* BP (F-43m), germanium on a boron site at a coherent twin boundary (CTB) on (111), ortho-twin, in the +1 charge state: r²SCAN (VASP) (remark: not checked against measurements; uncertain by about 0.005 eV from the potential step across the fault) segregation energy (on the site nearest the fault plane, negative if bound, from the side of the polar fault on which the guest's energy is lower) -0.089 eV
* reaction MoCp2* + H* → Mo(Cp)* + CpH* on Mo(321): harmonic transition-state theory on RPBE//rev-vdW-DF2 (remark: the saddle is only one stage's, and another may be higher; the barrier may be far too high, as the path may not begin at the reactant's lowest pose; DFT didn't follow the whole path; the saddle is mainly another motion than the bond's breaking) log10 of the forward rate constant in s⁻¹ (200 °C, per site at unit coverages) -2.7, log10 of the forward rate constant in s⁻¹ (300 °C, per site at unit coverages) 0.0, log10 of the forward rate constant in s⁻¹ (400 °C, per site at unit coverages) 2.0, log10 of the backward rate constant in s⁻¹ (300 °C, per site at unit coverages) 4.7
* gaseous CrS3, name: chromium trisulfide: r²SCAN-D4//ωB97X-D3(BJ) (remark: not checked against measurements) vertical ionization energy 9.23 eV, adiabatic ionization energy (the cation is rearranged) 7.98 eV, adiabatic electron affinity 3.61 eV
* the Σ7 (111) twist grain boundary in diamond-cubic Ge: HSE06 (remark: not checked against measurements; may depend on the cell's size) work of separation 1.93 J/m²
* In-Ga-Zn oxide (amorphous, 10:1:1 metal atomic ratio), In atom (bonded to 6 O; 3.91 Å from the defect) at interstitial H (charge +1; as a hydroxyl; nearest metals In at 2.5 Å, In at 2.7 Å, Ga at 2.7 Å, In at 2.8 Å and In at 2.9 Å): LAK on r²SCAN geometries (remark: such values missed their lab check, which had only other elements; a learned potential made the glass; includes a lasting rearrangement of the glass) quadrupole coupling C_Q of ¹¹⁵In 141 MHz
* SiO2 (P3121), decohesion between adjacent (0001) planes, trigonal α-quartz polymorph: r2SCAN (remark: this method missed its lab check; may depend on the slab's thickness; the slab may have begun to change phase, so it may depend on the thickness; leaves out plastic flow and lattice trapping) Griffith mode-I fracture toughness (lowest over the crack front's directions) 0.35 MPa m^0.5, Griffith mode-I fracture toughness (highest over the crack front's directions) 0.352 MPa m^0.5
* a-InGaZnO4 (low density, 5.24 g/cc), O atom (bonded to 2 In and 1 Ga; 3.49 Å from the defect) at interstitial H (charge -1; as H on metal; nearest metals Zn at 1.7 Å, Zn at 1.8 Å, Ga at 3.3 Å, In at 3.5 Å and In at 3.6 Å): HSE06 on r²SCAN geometries (remark: such values missed their lab check; a learned potential made the glass; usually not the lowest form at this charge; includes a lasting rearrangement of the glass) quadrupole coupling C_Q of ¹⁷O 5.56 MHz
* hydroxylated monoclinic ZrO2 (-111) surface with a bridging OH density of 4.5 nm⁻², reaction BuPO3H2 → O2P(OH)Bu* + H* (by O-H scission; BuPO3H2 = butylphosphonic acid), surface cell area 1.33 nm², p = 10 Pa: transition-state theory on ωB97M-V//r²SCAN+rVV10 (remark: r2SCAN+rVV10 missed its lab check on sticking probabilities; a lower path may exist; includes a rearrangement of the surface) log10 of the rate constant of the reaction from the adsorbed state in s⁻¹ (250 °C) 13.0
* reaction between surface-bound Al(CH3) and H that leaves Al and CH4 adsorbed on a RuAl(100) surface terminated by aluminum: harmonic transition-state theory on optB88-vdW//rev-vdW-DF2 (remark: the same calculation in rev-vdW-DF2 missed its lab check on barriers; a lower minimum lies just before the saddle) log10 of the forward rate constant in s⁻¹ (200 °C, per site at unit coverages) -2.6, log10 of the forward rate constant in s⁻¹ (300 °C, per site at unit coverages) 0.2, log10 of the forward rate constant in s⁻¹ (400 °C, per site at unit coverages) 2.2
* electron-attachment-induced cleavage of vapor-phase POF into neutral PF and the atomic oxygen anion: B2GP-PLYP-D3(BJ)//ωB97X-D3(BJ) (remark: not checked against measurements) thermochemical threshold energy at 0 K 5.55 eV
* BH3 on Ir(111) precovered with 0.25 ML O in fcc sites, (2×2) cell, non-dissociative adsorption, θ = 0.98 nm⁻²: r²SCAN+rVV10 (remark: at best metastable, as a reacted form is lower in r2SCAN+rVV10) deformation energy of the surface 0.45 eV, deformation energy of the adsorbate 2.78 eV, interaction energy of the deformed adsorbate and surface -5.13 eV, nonlocal dispersion term of the adsorption energy -0.22 eV, zero-point energy change on adsorption 0.09 eV, highest harmonic wavenumber of the adsorbate 2570 cm-1
* second intermediate in the aqueous cleavage of the Si-O bond of Si(NHSiH3)(OSiH3)(OH)-OSiH3 (a cluster model of silicon oxynitride) by H3PO4, 3 further explicit waters, etchant at 1 mol/L, associative path; at this point: adduct: B3LYP-D4/C-PCM Si-O distance (bond to the leaving group) 1.922 Å